First-principles data

tetragonal Ag3Al3Cu (No. 107), lead substituting for silver (Pb_Ag) (next to 4 Ag, 5 Al and 4 Cu), 1/15 substitution | PBEsol | D(E) averaged from about 0.4 eV below to about 0.4 eV above E_F 0.338 states/eV per atom
tetragonal C4MoNb2Ti (No. 119), silver substituting for molybdenum (Ag_Mo), 1/4 substitution | r2SCAN+rVV10 | substitution energy E_sub 4.82 eV
Sm-type Li, (0001) surface plane, 14.9 Å thin film | vdW-DF | D(E) averaged from about 0.2 eV below to about 0.2 eV above E_F 0.508 states/eV per atom
tetragonal YbZn11 (No. 141) | MS1 | D(E) averaged from about 0.4 eV below to about 0.4 eV above E_F 0.182 states/eV per atom
monoclinic CdCsCuSe2 (No. 12), neutral vacant cesium site (Va_Cs), 30-atom host supercell, chemical potentials taken from the elemental phases | r2SCAN | energy of formation 3.35 eV
La2Ir5B4 (Fmmm), Co substituting for Ir (site 2 of 3), 1 in 15 | r2SCAN | a-axis length 5.530 Å | cell parameter along the b axis 10.09 Å | cell parameter along the c axis 11.32 Å | mean distance between the dopant and its 4 nearest neighbours 2.132 Å | atomic volume change ΔΩ/Ω_0 -0.832 %
tetragonal Ag2BeSe4Si (No. 82) | HLE17 | CBM effective mass 0.22 m0
LaAl3O6 (C2/c), (001) surface, 10.9 Å film | HISS | electron affinity χ 1.66 eV
monoclinic CuInSTe (No. 9), (010) surface plane, 4.1 Å thin film | WC | ionisation energy 5.15 eV
C15 Co2Nb | PBEsol | refractive index at 589 nm 2.859 | refractive index at 193 nm 0.976
trigonal BaCa2MgO8Si2 (No. 147) | optPBE-vdW (remark: doubtful) | orientationally averaged effective hole mass (harmonic average) 4.077 m0
monoclinic Ga4Se3Te3 (No. 8) | PET-OMAD-S (machine-learned potential) | compression modulus 27 GPa